WC predicts that Ni3CuAl2 [P4/mmm] has a calculated band gap Eg of 0.00 eV.
PET-MAD-S 1.6 (machine-learned potential) predicts that YAgSi [Pnma] (remark: without LO-TO splitting) has a highest-frequency Γ mode without LO–TO splitting of 292 cm-1.
DFT (LDA) predicts that the (110) surface of MgZrNi2Bi2 [I-42d] (6.6 Å film) has a work function φ of 4.27 eV.
DFT-PBEsol gives a Ga_Ge center (6-fold site) in U3Cu4Ge4 [C2/m] (1 in 12) a ΔE_sub of 0.28 eV.
DFT-r2SCAN gives CaNi2SiAs [I4mm] a formation energy from the elements of -0.72 eV per atom.
BLYP gives SrYAgSSe2 [Cmcm] a formation energy from the elements of -1.69 eV per atom.
r²SCAN+rVV10+SOC gives a neutral N interstitial in Ir2NiCu2Al3 [Cmm2] (32-atom cell, from the pure elements) (remark: doubtful: it includes the strain energy of another functional's geometry) a formation energy of 1.18 eV.
DFT (LDA) gives the MgRuGa2 (010) surface [P2_1/c] (11.1 Å film) (remark: doubtful: it includes the strain energy of another functional's geometry) a surface energy of 1.86 J/m^2.
HSEsol+SOC gives MgLa2Co2 [P4/mbm] a calculated band gap Eg of 0.00 eV.
DFT-PBEsol predicts that Ag2In2GaSn3 [C222] has an average DOS within approximately ±0.4 eV of the Fermi level of 0.378 states/eV per atom.
DFT-PBEsol predicts that a Si_Ga center in LaAuGa2 [R-3m] (1 in 16) has a ΔE_sub of -0.02 eV.
DFT-HSE06 predicts that the ScW (110) surface [P4/nmm] (9.1 Å film) has a work function φ of 3.91 eV.